Calculated properties

An O atom (bonded to 1 In, 2 Ga and 1 Zn; 3.89 Å from the defect) at interstitial H (charge +1; as a hydroxyl; nearest metals Zn at 2.5 Å, Ga at 2.6 Å, In at 2.6 Å, Zn at 2.9 Å and In at 3.1 Å) in a-InGaZnO₄ obtained at a quenching rate of 270 K ps⁻¹ was studied in DFT (r2SCAN) (remark: not checked against measurements; a learned potential made the glass; without the cell's charged background, about 0.2 eV higher per unit of positive charge; with the core hole its sign may differ), where its initial-state ΔBE(O 1s) vs. the O mean in the defect-free film equals 0.21 eV and its initial-state chemical shift of the O 1s XPS binding energy from the same atom's defect-free value equals -0.08 eV.
Within DFT (r2SCAN), an O atom (bonded to 1 In, 1 Ga and 1 Zn; 2.84 Å from the defect) at an O vacancy holding one H (charge +1; as H on metal; the missing O was bonded to 2 In, 1 Ga and 1 Zn; nearest metals Ga at 2.0 Å, In at 2.3 Å, In at 2.5 Å, Zn at 2.5 Å and In at 3.4 Å) in amorphous In-Ga-Zn oxide (In:Ga:Zn = 5:1:3) (remark: not checked against measurements; a learned potential made the glass; without the cell's charged background, about 0.2 eV higher per unit of positive charge; with the core hole its sign may differ) is found to have an initial-state ΔBE(O 1s) vs. the O mean in the defect-free film of 0.15 eV and an initial-state chemical shift of the O 1s XPS binding energy from the same atom's defect-free value of 0.14 eV.
Within DFT (r2SCAN), an O atom (bonded to 3 In and 1 Ga; 2.61 Å from the defect) at an O vacancy holding two H (charge +2; as one H on metal and a hydroxyl; the missing O was bonded to 3 In and 1 Zn; nearest metals Zn at 1.9 Å, In at 2.1 Å, In at 2.2 Å, In at 2.4 Å and In at 3.6 Å) in amorphous In-Ga-Zn oxide (In:Ga:Zn = 4:1:1) (remark: not checked against measurements; a learned potential made the glass; without the cell's charged background, about 0.2 eV higher per unit of positive charge; with the core hole its sign may differ) is found to have an initial-state ΔBE(O 1s) vs. the O mean in the defect-free film of 0.00 eV and an initial-state chemical shift of the O 1s XPS binding energy from the same atom's defect-free value of -0.06 eV.
Within DFT (r2SCAN), an O atom (bonded to 3 In; to 3 In and 1 Zn without the defect; 2.75 Å from the defect) at an O vacancy (charge 0; the missing O was bonded to 3 In; nearest metals In at 1.8 Å, In at 2.3 Å, In at 2.3 Å, In at 3.1 Å and In at 3.6 Å) in amorphous In-Ga-Zn-O (In:Ga:Zn = 10:1:1) (remark: not checked against measurements; a learned potential made the glass; it may ionize in a larger cell; with the core hole its sign may differ) is found to have an initial-state ΔBE(O 1s) vs. the O mean in the defect-free film of 0.03 eV and an initial-state chemical shift of the O 1s XPS binding energy from the same atom's defect-free value of -0.23 eV.